Calculations on tetragonal (P42/nmc) ZrO2 with La on 3.12% of the cation sites, Ga on 3.12% of the cation sites and compensating vacancies on 1.56% of the O sites (stress-free, one quasi-random Zr30LaGaO63 cell) with DFT (r2SCAN) (remark: not checked against measurements) yield a shortest lattice parameter of the pseudocubic cell of 5.109 Å, an intermediate pseudocubic lattice constant of 5.115 Å and a max(apc, bpc, cpc) of 5.230 Å. With DFT (r2SCAN), we obtain for an O atom (bonded to 2 In and 1 Ga; 3.97 Å from the defect) at interstitial H (charge -1; as a hydroxyl; nearest metals Zn at 2.5 Å, Ga at 2.6 Å, In at 2.8 Å, In at 2.9 Å and In at 3.0 Å) in In-Ga-Zn oxide (amorphous, 2:3:1 metal atomic ratio) (remark: not checked against measurements; a learned potential made the glass; metals trap two of the electrons, and in HSE06 such forms are almost never as stable as charge +1; includes a lasting rearrangement of the glass; without the cell's charged background, about 0.2 eV higher per unit of positive charge; with the core hole its sign may differ) a ΔEB(O 1s, initial state) with respect to the pristine-film O average of -0.05 eV and an O 1s binding energy shift in the initial-state approximation, relative to the same atom without the defect of 0.09 eV. With scalar-relativistic r²SCAN, we obtain for an isolated pair of neutral Ni and Zr atoms (lowest electronic state found, spin-unrestricted) a S² expectation value at an internuclear distance of 2 Å of 2.02. With transition-state theory on r²SCAN+rVV10, we obtain for the reaction HfCp(NMe2)3 → Hf(C5H5)(NMe2)2* + NMe2* (HfCp(NMe2)3 = (cyclopentadienyl)tris(dimethylamido)hafnium) at a full inhibitor layer of hexanethiol (bound by HexSH → C6H13S* + ½ H2; 5.7 per nm²), less one molecule per cell, on bare Ru(0001) slab (supercell area 1.57 nm², p_gas = 10 Pa) (remark: not checked against measurements; a structure isn't fully relaxed; from a constrained structure, not a true saddle; the final products' energy is unknown; the inhibitors move aside, over an unknown barrier; with estimated vibrations) a log10 of the net turnover frequency in s⁻¹ at 150 °C, neglecting competing reactions of -60.8, a log10 of the net turnover frequency in s⁻¹ at 250 °C, neglecting competing reactions of -50.5 and a log10 of the net turnover frequency in s⁻¹ at 350 °C, neglecting competing reactions of -43.5. With ωB97M-V//ωB97X-D3(BJ), we obtain for gaseous Ir(acac)3 (name: tris(acetylacetonato)iridium) (remark: the ion is at best metastable) a C 2p character of the added electron's orbital in the geometry-optimised anion of 61 %, an O 2p character of the added electron's orbital in the geometry-optimised anion of 23 %, a H 1s character of the added electron's orbital in the geometry-optimised anion of 9 %, a contribution from outside the free atoms' occupied shells to the extra electron's orbital in the optimised anion of 5 % and an RMS orbital radius of the additional electron in the relaxed negative ion of 2.1 Å. Calculations on an O atom (bonded to 3 Ga; 2.88 Å from the defect) at an O vacancy holding one H (charge -1; as H on metal; the missing O was bonded to 3 Ga; nearest metals Ga at 1.3 Å, Ga at 1.8 Å, Ga at 2.5 Å, Ga at 3.0 Å and Ga at 3.1 Å) in amorphous-phase Ga2O3 with LAK on r²SCAN geometries (remark: such values missed their lab check; a learned potential made the glass; metals trap two of the electrons, and in HSE06 such forms are almost never as stable as charge +1) yield a ¹⁷O NMR quadrupolar coupling parameter C_Q of 5.23 MHz. Calculations on gaseous GaMe2(OAc)⁺ (doublet, cation of: (acetato)dimethylgallium) with ωB97X-D3(BJ) yield a ZPE correction of 3.322 eV. Calculations on the elementary step SiHI3* + * → SiHI2* + I* on NbSi2(10-12) with Si termination with optB88-vdW//rev-vdW-DF2 (remark: the same calculation in rev-vdW-DF2 missed its lab check; an adsorbate has partly split; the barrier may be too low, as DFT didn't follow the whole path) yield an Ea from the adsorbed reactant of 0.08 eV. Calculations on the Al–Zr pair (neutral atoms, isolated) (CM-frame energies, classical scattering off the repulsive wall of the lowest electronic state found) with scalar-relativistic ωB97M-V (remark: not checked against measurements) yield an elastic momentum-transfer cross section Qm at 100 eV of 3.84 Å², an elastic momentum-transfer cross section Qm at 300 eV of 2.18 Å², an elastic momentum-transfer cross section Qm at 1000 eV of 1.04 Å² and an elastic momentum-transfer cross section Qm at 3000 eV of 0.488 Å². With r²SCAN on HSE06 geometries, we obtain for interstitial As in diamond cubic Si (Fd-3m) (charge 0, spin 1/2, about Cs symmetry, nucleus: Si with 4 Si at 2.32 to 2.36 Å, 4.72 Å from the atom with the most spin, mean of 2 alike) (remark: the isotropic part lacks core polarization) an isotropic hyperfine interaction with the ²⁹Si nucleus of -48.1 MHz and a ²⁹Si anisotropic hyperfine parameter b (with A∥ = a + 2b) of -4.43 MHz. With r²SCAN-D4//ωB97X-D3(BJ), we obtain for the gas-phase reaction HfCp2Cl2 + B(OH)(OSiH3)2 → Hf(OB(OSiH3)2)Cp2Cl + HCl (second reactant: a molecular model of boron's hydroxyl; surface modeled: silica) (remark: not checked against measurements; the saddle lies below the separated products) a singlet TS enthalpy relative to isolated reactants (T = 298 K) of 16.9 kJ mol⁻¹. Calculations on wz-ZnO:Li,Al with 25% Li and 25% Al as percentages of all cation sites (fully relaxed, single Zn24Li12Al12O48 SQS) with DFT (r2SCAN) (remark: not checked against measurements) yield a piezoelectrically stiffened longitudinal sound velocity along the c axis of 6.78 km/s. With r²SCAN+rVV10, we obtain for the reaction Br* + H* → HBr(g) (recombinative desorption) at an atom of a step's edge and the lower terrace's nearest (Si-Br and C-H) on stepped 4H-SiC(000-1) surface with bilayer steps, H-terminated except at the reaction site (lateral cell area of 2.62 nm²) (remark: other bonds change too) a zero-point vibrational contribution to the energy of reaction to the separated products of -0.19 eV. Calculations on an atomic N adsorbate on a bare monoclinic HfO2(001) slab (at an adsorbate coverage of 0.95 per square nanometre) with RPBE-D3//r²SCAN+rVV10 (remark: not checked against measurements; the surface is metastable, as it has a lower form; a bond of the surface opens) yield a binding energy to the surface (negative if bound) of -2.47 eV and an adsorption energy E_ads, with ½ E(N2) as the adsorbate reference of 2.59 eV. With scalar-relativistic r²SCAN, we obtain for the Sc–Pd pair (neutral atoms, isolated) (lowest state found, positive when the dipole vector (− to +) points toward Pd) a dipole moment with the atoms 0.25 Å apart of 0.98 D, a dipole moment with the atoms 0.3 Å apart of -0.16 D, a dipole moment with the atoms 0.35 Å apart of -1.46 D, a dipole moment with the atoms 0.4 Å apart of -3.60 D, a dipole moment with the atoms 0.45 Å apart of -4.83 D and a dipole moment with the atoms 0.5 Å apart of -3.45 D. Calculations on OH⁻-mediated Si–O bond scission in the SiO2 model cluster Si(OH)3-OSi(OH)3 in water (associative pathway, 2 additional explicit waters, etchant concentration 1 mol/L) with PBE0-D3(BJ)/SMD//B3LYP-D4 (remark: this method missed its lab check; the change with temperature is unreliable) yield a base-10 logarithm of the per-bond Eyring rate in s⁻¹ at 80 °C and an etchant concentration of 1 mol L⁻¹ of 5.6. With ωB97M-V//ωB97X-D3(BJ), we obtain for the gas-phase dissociative ionization e⁻ + SbMe2(SMe) → SbMe2⁺ + SMe + 2 e⁻ (remark: not checked against measurements) a reaction threshold energy from thermochemistry at 0 K of 9.99 eV. Calculations on the reaction Ru(tmm)(CO)3 → C7H5O3Ru* + H* (by C-H scission; Ru(tmm)(CO)3 = tricarbonyl(trimethylenemethane)ruthenium) at a full inhibitor layer of acetylacetone (enol) (bound by Hacac → C5H7O2* + ½ H2; 2.4 per nm²) on bare Pt(111) (1.67 nm² cell, gas at 10 Pa) with transition-state theory on r²SCAN+rVV10 (remark: not checked against measurements; assumes that the H is carried off; with estimated vibrations) yield a log10 of the net turnover frequency in s⁻¹ at 150 °C, neglecting competing reactions of -25.8, a log10 of the net turnover frequency in s⁻¹ at 250 °C, neglecting competing reactions of -21.3 and a log10 of the net turnover frequency in s⁻¹ at 350 °C, neglecting competing reactions of -18.1. With PBE0-D3(BJ)//ωB97X-D3(BJ), we obtain for the dissociative (e,2e) ionization of gas-phase Ir(NH3) to Ir⁺ and neutral NH3 (remark: not checked against measurements; a ground state's spin is unsure) a reaction threshold energy from thermochemistry at 0 K of 9.80 eV. With r²SCAN-D4//ωB97X-D3(BJ), we obtain for the gas-phase dissociation Si(NH2)(NMe2)3 → Si(NMe2)3 + NH2 (remark: not checked against measurements) a D_0 of 4.39 eV. Calculations on the reaction Mo((CH3)3CN)2Cl2(g) → Mo(s) + 2 CH3C(CH2)CH3(g) + Cl2(g) + H2(g) + N2(g) with RPBE//rev-vdW-DF2 (remark: this method missed its lab check, putting depositions too far uphill) yield an electronic reaction energy ΔEr of 3.94 eV, a ΔG_rxn (200 °C, each gas at 1 bar) of 0.72 eV, a ΔG_rxn (300 °C, each gas at 1 bar) of 0.14 eV and a ΔG_rxn (400 °C, each gas at 1 bar) of -0.44 eV. Calculations on Be-doped GaAs (F-43m, 6.9×10²⁰ cm⁻³, 3.12% of Ga sites substituted) (without spin-orbit coupling, periodic arrangement of neutral dopant atoms, undoped bulk r2SCAN cell dimensions) with TASK on r²SCAN geometries (remark: not checked against measurements) yield a relative band velocity at EF (doped/undoped, with the dopant-array band-folding correction) of 0.99, an unfolded-band spectral weight at kF of 99 %, a proportion of the band's wavefunction weight on Be sites at E = EF of 0.6 % and a replaced-atom character of the undoped band at the Fermi surface of 0.8 %. Calculations on 4H-SiC (P63mc) with Te on 2.08% of the C sites (1.0×10²¹ cm⁻³) (periodic array of neutral dopants, site beside 4 Si (hexagonal), at the undoped r2SCAN lattice, site symmetry m, no spin-orbit coupling) with LAK on r²SCAN geometries (remark: not checked against measurements; another form is close in energy, and other methods may prefer it) yield a computed average position of the impurity-derived gap band with respect to the valence band top of 2.02 eV, a computed E_bottom(in-gap impurity band) − EV of 1.64 eV, a computed energy above the VBM of the top of the impurity band in the bandgap of 2.14 eV, an occupancy of the in-gap impurity band of 100 %, a Te character of the in-gap impurity band of 6 % and a degree of localisation of the in-gap impurity band on the atoms neighbouring Te of 24 %. With transition-state theory on rev-vdW-DF2//r²SCAN+rVV10, we obtain for MoO2Cl2 adsorbed on a full inhibitor layer of methanesulfonic acid (bound by MeSO3H + OH* → CH3SO3* + H2O; 3.6 per nm²) on OH-terminated amorphous Al2O3 (7.2 OH nm⁻²) (supercell area 1.11 nm², p_gas = 10 Pa) (remark: not checked against measurements; one patch of a glass that a learned potential made; the slab has a lower form; with estimated vibrations) a log10 θeq of the intact molecule at 400 °C, neglecting reactions of -9.1. With DFT (r2SCAN), we obtain for Al replacing Ti in hexagonal Si3Ti5 (P63/mcm) (lowest-energy inequivalent site) a magnetic moment on the Al atom of 0.02 μB, a V_rel of -1.8 Å³, a shortest Al-Ti interatomic distance of 2.56 Å and a shortest Al-Si interatomic distance of 2.65 Å. Calculations on Ru_Mo defect 4.6 Å beneath the Si-terminated hexagonal MoSi2(10-11) surface with BEEF-vdW on rescaled rev-vdW-DF2 geometries (remark: the same calculation in rev-vdW-DF2 missed its lab check on pure metals) yield a Ru-for-Mo substitution energy vs. solid ruthenium and molybdenum of 0.16 eV. Calculations on the band of the bend of OH bonded to two La (mixed with the bend of OH bonded to three La; the lower in wavenumber of 2 such; one mode per cell) on hydroxylated (0001) surface of hexagonal La2O3 with 10.0 OH groups per square nanometer (A_cell = 1.2 nm²) with DFT (PBEsol) (remark: such values missed their lab check in r2SCAN+rVV10; one of several forms of this termination) yield a harmonic frequency of 477 cm^-1. Calculations on the reactant complex of the gas-phase reaction C6H5NH2 + SiCl(OSiH3)3 → HCl + Si(OSiH3)3(NHC6H5) (singlet; second reactant: a molecular model of a chloride; surface modeled: silica) with PBE0-D3(BJ)//ωB97X-D3(BJ) (remark: not checked against measurements) yield a 298 K enthalpy referenced to the isolated reactants of -28.6 kJ mol⁻¹. Calculations on Cu_3 supported on α-cristobalite SiO2(101) at a surface NH2 coverage of 4.9 nm⁻² (lowest in energy among the heaped or upright isomers) with r²SCAN+rVV10 (remark: may include a change of the surface itself; the surface is metastable, as it has a lower form) yield a shortest Cu-Cu distance in the cluster of 2.29 Å, a min. distance to a surface nitrogen atom of 2.00 Å, a net Bader charge of the cluster of -0.09 e, a total Hirshfeld spin moment of the cluster of 0.7 μB and an E_adh (vs. isolated cluster at its as-adsorbed geometry, positive if bound) of 2.49 eV. Calculations on gaseous ReCp(CO)2(NCMe) (NCMe: acetonitrile) with PBE0-D3(BJ) yield a permanent dipole moment of 6.47 D, a HOMO energy level of -5.43 eV, a computed energy difference between the LUMO and the HOMO of 4.84 eV, a zero point energy of 392.3 kJ mol⁻¹, an entropy at 298 K and standard pressure of 497 J/(mol K) and a harmonic ν̃ of the most intense IR band of 1995 cm^-1. With ωB97X-D3(BJ), we obtain for gaseous AlH2Et (name: ethyldihydridoaluminium) an aluminum–hydrogen distance (centre to ligand) of 1.588 Å, an aluminum–carbon distance (centre to ligand) of 1.956 Å, a smallest carbon–aluminum–hydrogen angle of 120 deg, a widest angle at aluminum between Al–C and Al–H bonds of 121 deg and a hydrogen–aluminum–hydrogen angle of 119 deg. With harmonic transition-state theory on rev-vdW-DF2, we obtain for the reaction CH3CH2CH* → CH3CH2C* + H* on Si-terminated C49-TiSi2(021) (axes a < c < b) (remark: this method missed its lab check on barriers) a log10 of the forward rate constant in s⁻¹ at 200 °C of 7.4, a log10 of the forward rate constant in s⁻¹ at 300 °C of 8.4, a log10 of the forward rate constant in s⁻¹ at 400 °C of 9.1 and a log10 of the site-normalized backward rate constant in s⁻¹ at unit coverages, 300 °C of 4.7.